DFT results

low-density a-InGaZnO₄ model with ρ = 5.24 g·cm⁻³, O atom (of a hydroxyl; neighbours In at 2.27 Å (which has 5 O), In at 2.31 Å (6 O), In at 2.31 Å (5 O); H at 0.997 Å; 1.0 Å from the defect) at interstitial H (charge -1; as a hydroxyl; nearest metals In at 2.6 Å, In at 2.6 Å, Ga at 2.7 Å, Ga at 2.8 Å and In at 2.8 Å) by r2SCAN meta-GGA (remark: such values missed their lab check; a learned potential made the glass; metals trap two of the electrons, and in HSE06 such forms are almost never as stable as charge +1) → ¹⁷O quadrupole coupling C_Q (eQV_zz/h) -3.94 MHz, electric field gradient asymmetry parameter 0.65